Computed values

At the r²SCAN+rVV10 level, the reaction PH3(g) → PH2* + H* (dissociative adsorption) at two neighbouring rebonded atoms at a step's foot (bare Si and bare Si) on otherwise H-passivated Si(001)-2×1 surface with rebonded SB steps (4.73 nm² cell) shows a d(P–Si) at the TS (bond formed) of 2.26 angstrom, a d(H–Si) at the TS (bond formed) of 2.13 angstrom, a TS bond length of the P–H bond that is cleaved of 1.54 angstrom and a lower bound on ν‡ (imaginary mode, absolute value) of 227 cm^-1.
According to ωB97M-V//ωB97X-D3(BJ), gaseous ScCl3(SMe2) (name: trichloro(dimethyl sulfide)scandium) (remark: not checked against measurements) has a vertical ionization energy of 10.70 eV, an adiabatic ionisation energy of 9.55 eV, an electron affinity (vertical) of 0.26 eV, an adiabatic electron affinity (EA_a) of 0.91 eV and an anion VDE of 1.45 eV.
According to r2SCAN meta-GGA, 4H-SiC (P63mc) with B on 1.56% of the Si sites (7.6×10²⁰ cm⁻³) (periodic array of neutral dopants, site beside 4 C (hexagonal), at the undoped r2SCAN lattice, site symmetry 3m, no spin-orbit coupling) (remark: the same calculation in HSE06 missed its lab check; another form is close in energy, and other methods may prefer it) has a calculated change in E_g on adding as many holes to the undoped host in jellium of 0.019 eV, an optical effective mass m*_opt of the dopant-free host with as many holes and a uniform neutralizing background of 1.11 m0 and an unscreened plasma frequency ħω_p (undoped host, same hole density, compensating jellium) of 0.971 eV.
According to PW6B95-D3(BJ)//ωB97X-D3(BJ), the reactant complex of the gas-phase abstraction CuI + CH3 → Cu + CH3I (doublet) (remark: not checked against measurements) has an enthalpy at 298 K with respect to the infinitely separated reactants of -110.7 kJ mol⁻¹.
According to rev-vdW-DF2, surface decomposition of CH2OH* to CHOH* + H* on the Si termination of tetragonal-phase MoSi2(112) (remark: the barrier may be too low, as DFT didn't follow the whole path) has a breaking C-H bond distance at the TS of 1.76 angstrom, a transition-state imaginary-mode wavenumber with immobile slab atoms, sign dropped of 696 cm^-1, a Q_ads^TS (Bader, net) of -0.96 e and a zero-point energy correction to the forward activation energy of -0.15 eV.
At the scalar-relativistic r²SCAN level, an isolated pair of neutral Ga and Ba atoms (lowest electronic state found, relative to the separate atoms) (remark: not checked against measurements) shows a V(r = 0.3 Å) of 10167.9 eV, a V(r = 0.35 Å) of 6877.7 eV, a V(r = 0.4 Å) of 4796.4 eV, a V(r = 0.45 Å) of 3365.7 eV, a V(r = 0.5 Å) of 2429.4 eV and a V(r = 0.6 Å) of 1363.5 eV.
According to PBE0-D3(BJ)//ωB97X-D3(BJ), the gas-phase dissociative electron attachment e⁻ + GaEt2 → GaEt + C2H5⁻ (remark: not checked against measurements) has a thermochemical threshold at 0 K of 1.66 eV.
According to ωB97M-V//ωB97X-D3(BJ), the O2CH-loss channel giving rearranged [Pd(O2CH)]⁻ in gas-phase DEA to Pd(O2CH)2 (remark: not checked against measurements) has a thermochemical threshold at 0 K of 1.77 eV.
At the RPBE//r²SCAN+rVV10 level, the etch step NF3(g) → F (on 2 Mo) + NF2 (near the surface, with no covalent bond to it) (NF3 breaking its N-F bond) on monolayer MoS2, with one top S in 16 missing (1.40 nm² cell) (remark: not checked against measurements; the path was followed in a higher electronic state) shows an activation barrier relative to the adsorbed reactants of 0.44 eV, a transition-state energy relative to the separated reactants of 0.56 eV, a backward activation energy E_a,b of 1.58 eV and an E_a,overall (largest value of later-state energy minus earlier-state energy) of 0.56 eV.
According to B2GP-PLYP-D3(BJ)//ωB97X-D3(BJ), the gas-phase dissociation nBuSH → CH3CH2CH2CH2S + H (parent molecule: 1-butanethiol) (remark: not checked against measurements) has a D_0 of 3.56 eV.
According to HSE06-D3(BJ)//r²SCAN+rVV10, the reaction N-H* + RuO4 → N-RuO3(OH)* on β-Si3N4(0001) with 6.0 Si-H and 6.0 NH per nm² (1.50 nm² cell) (remark: r2SCAN+rVV10 missed its lab check on barriers) has a transition-state energy relative to the separated reactants of 1.05 eV.
According to ωB97M-V//ωB97X-D3(BJ), the gas-phase dissociation Cu(acac)(SMe2)⁺ → Cu(acac) + Me2S⁺ (acac: acetylacetonato) (remark: not checked against measurements; the double hybrid and the other functionals disagree) has a 0 K dissociation energy of 3.11 eV.
According to PBE0-D3(BJ)//ωB97X-D3(BJ), the gas-phase dissociative ionization e⁻ + AlMe(dmae) → AlMe + dmae⁺ (rearranged) + 2 e⁻ (dmae: 2-dimethylaminoethoxo) (remark: not checked against measurements) has a thermochemical threshold at 0 K of 9.01 eV.
According to r2SCAN meta-GGA, SnO2 (space group P42/mnm) with 3.12% of the Sn atoms replaced by W (8.6×10²⁰ cm⁻³) (periodic array of neutral dopants, at the undoped r2SCAN lattice, no spin-orbit coupling) (remark: not checked against measurements; the Fermi level is uncertain) has an E_F − E_C of 1.059 eV.
According to optB88-vdW//rev-vdW-DF2, the reaction TaNI* → TaN* + I* on N-terminated ε-TaN(10-11) (remark: this method puts whole depositions too far uphill) has an energy change of the surface reaction, each species adsorbed on its own of -0.14 eV.
According to a collision-limit estimate on ωB97M-V//PBE0-D3(BJ), the gas-phase reaction Ti(SiMe3)4 → Ti(SiMe3)3 + SiMe3 (remark: not checked against measurements) has a maximum possible log10 k∞ at 200 °C, k∞ in s⁻¹ of -1.1, a maximum possible log10 k∞ at 300 °C, k∞ in s⁻¹ of 2.6 and a maximum possible log10 k∞ at 400 °C, k∞ in s⁻¹ of 5.2.
According to LAK + Boltzmann transport with a constant mean free path, tetragonal Pt3Ca5 (#140) (r2SCAN structure) (remark: not checked against measurements) has a three-axis average of the transverse orbital MR at a field-mean free path product of 100 T nm of 2.9 %, a three-axis average of the transverse orbital MR at a field-mean free path product of 1000 T nm of 85 %, an orbital Δρ/ρ (B ∥ I, three-axis average, Bℓ = 100 T nm) of 1.3 % and an orbital Δρ/ρ (B ∥ I, three-axis average, Bℓ = 1000 T nm) of 26 %.
At the rev-vdW-DF2//r²SCAN+rVV10 level, the etch step (*O)2Si(CH3)2 + HF(g) → (*O)SiF(CH3)2 + *OH (HF breaking the Si-O back bond) on amorphous SiO2 slab with 4.1 Si-bound CH3 groups per nm² of surface (at the Si that starts bonded to O at 1.64, O at 1.65, C at 1.84 and C at 1.85 Å, whose 1.65 Å bond breaks, 1.45 nm² cell) (remark: r2SCAN+rVV10 missed its lab check on barriers; may include the release of crowding strain; one patch of a glass that a learned potential made; one site of one small amorphous model) shows an activation barrier relative to the adsorbed reactants of 1.27 eV, a transition-state energy relative to the separated reactants of 0.86 eV and a backward activation energy E_a,b of 1.17 eV.
According to rev-vdW-DF2, the reaction SiCl3OH* → SiCl2OH* + Cl* on Si-terminated Mo3Si(110) (remark: DFT didn't follow the whole path) has a breaking Si-Cl bond distance at the TS of 2.12 angstrom, a transition-state imaginary-mode wavenumber with immobile slab atoms, sign dropped of 73 cm^-1, a Q_ads^TS (Bader, net) of -0.19 e and a zero-point energy correction to the forward activation energy of 0.00 eV.
According to r²SCAN with semicore states, an O atom (bonded to 3 Ga at 1.86 to 1.93 Å) (the 3rd highest in coupling of 3 such) in amorphous Ga-Zn mixed oxide with a molar Ga-to-Zn ratio of 5:1 (defect-free, quenched sample 1) (remark: such values missed their lab check; a learned potential made the glass) has a ¹⁷O quadrupolar coupling constant C_Q of 4.85 MHz.
At the r²SCAN+rVV10 level, a free-standing (101) film of 6 cation layers cut from tetragonal (P42/nmc) Hf0.5Zr0.5O2 (indexed on a 3.6 × 3.6 × 5.2 Å cell, Hf and Zr in alternate planes, bare, doped with 1 La for Hf and 1 interstitial H per 45 Å² cell, dopants in the middle layers) (remark: not checked against measurements; the doped film is only metastable) shows a ⟨ECoN⟩ of La of 7.8, an average La–ligand distance in the first coordination shell of 2.439 angstrom, an average net Bader charge per La atom of 2.15 e, a minimum La–H distance of 2.99 angstrom and an average change in bond vectors far from the dopants of 0.13 angstrom.
At the r²SCAN+rVV10 level, the reaction SiH3* → SiH2* + H* (decomposition of an adsorbed fragment; the group's H moves to a surface Si atom that is three or more bonds from its site, and its Si atom bonds to a surface Si atom that is two bonds from its site) at the two atoms of one dimer (Ge-SiH3 and Ge-H) on otherwise bare Si(001)-(2×1) (2.36 nm² cell) (remark: not checked against measurements; a bare dimer is flat rather than buckled in some state) shows a reaction energy of -0.72 eV and a reaction energy into the product at the optimal site identified of -0.94 eV.
At the HSE06 hybrid DFT level, Al on Si's site in Si2CN4 (Aea2) (remark: a lower state may be missing; not checked against measurements) shows a luminescence band width at 300 K for capture of an electron by the defect with charge 0 of 0.55 eV.
At the scalar-relativistic r²SCAN level, the isolated neutral Mg–Y diatomic system (lowest electronic state found, classical scattering by the repulsive part of the potential, Y striking Mg at rest, by laboratory energy) (remark: not checked against measurements) shows a nuclear stopping cross-section S_n(E) at E = 466 eV of 593 eV Å², a nuclear stopping cross-section S_n(E) at E = 1397 eV of 961 eV Å², a nuclear stopping cross-section S_n(E) at E = 4658 eV of 1550 eV Å² and a nuclear stopping cross-section S_n(E) at E = 13974 eV of 2150 eV Å².
According to optB88-vdW//rev-vdW-DF2, cyclo-C(C)CCC(C)CHCH adsorbed on Ru(10-15) (remark: the same calculation in rev-vdW-DF2 missed its lab check) has a ΔE_form (ref. CH4(g) and H2(g)) of 9.33 eV.
According to harmonic transition-state theory on optB88-vdW//rev-vdW-DF2, the reaction CH3CH2CH3* → CH3CH2CH2* + H* on Co/Si-terminated CoSi(100) (remark: the same calculation in rev-vdW-DF2 missed its lab check on barriers) has a log10(k_f/s⁻¹) at 200 °C of 4.2, a log10(k_f/s⁻¹) at 300 °C of 5.5, a log10(k_f/s⁻¹) at 400 °C of 6.4, a log10(k_rev/s⁻¹) at 300 °C, per site at unit coverages of 8.0 and a log10 of the reactive sticking coefficient at 300 °C of -5.1.
At the rev-vdW-DF2//r²SCAN+rVV10 level, the reaction RuO4 → RuO3* + O* at a full inhibitor layer of pivalic acid (bound by tBuCOOH → C5H9O2* + ½ H2; 3.4 per nm²) on Cu (111), bare (1.48 nm² cell) (remark: not checked against measurements; the inhibitors move aside, over an unknown barrier) shows a ΔE, separated reactants → adsorbed products of -1.77 eV.
At the ωB97M-V//ωB97X-D3(BJ) level, the splitting of WCl2(NH2)⁺ in vacuum into neutral WCl2 and the NH2 cation (remark: not checked against measurements; a ground state's spin is unsure) shows a 0 K dissociation energy of 7.69 eV.
At the HSE06 hybrid DFT level, tellurium incorporated on the oxygen sublattice (TeO) in monoclinic hafnium oxide (on the O site with 4 Hf neighbours at a mean 2.20 Å, net spin 0 μB at charge +6 and 1 μB at charge +5) (remark: it has rearranged away from the named sites; one charge is never the lowest (negative U); an unsure charge correction; one vibration describes it poorly; such values missed their lab check) shows a Huang-Rhys parameter for charge state +6, from the relaxed geometry of charge state +5 of 32, a ħΩ (charge +6, +6/+5 configuration coordinate) of 48 meV, a Huang-Rhys parameter for charge state +5, from the relaxed geometry of charge state +6 of 66, a ħΩ (charge +5, +6/+5 configuration coordinate) of 32 meV and a luminescence band width at 0 K for capture of an electron by the defect with charge +6 of 0.44 eV.
At the CCSD(T)//ωB97X-D3(BJ) level, the addition reaction MoO2Cl2 + H2O → MoO(OH)2Cl2 in the gas phase (remark: not checked against measurements; its basis overbinds saddles with such heavy atoms, so the barrier is probably too low) shows a ΔH‡ (298 K, singlet path, vs. separated reactants) of 84.0 kJ mol⁻¹.
At the rev-vdW-DF2 level, the dissociation of adsorbed Al(CH2CHCH2)I into adsorbed Al(CH2CHCH2) and I on the Al/Ni-terminated NiAl(110) surface (remark: this method missed its lab check; only an estimate, as no saddle converged) shows a forward barrier E_a,fwd, referenced to the adsorbed reactant of 0.11 eV.
According to transition-state theory on rev-vdW-DF2//r²SCAN+rVV10, the reaction O-H* + HfCp2Me2 → O-Hf(C5H5)Me2* + CpH (HfCp2Me2 = bis(cyclopentadienyl)dimethylhafnium) on amorphous WO3 surface bearing 4.1 OH groups per square nanometer, a model of the native oxide on W metal (1.46 nm² cell, gas at 10 Pa) (remark: this method missed its lab check on sticking probabilities; a higher saddle may lie on the way; an unconfirmed saddle; one patch of a glass that a learned potential made; with estimated vibrations) has a log10 of the rate constant from the adsorbed state in s⁻¹ at 250 °C of 1.4.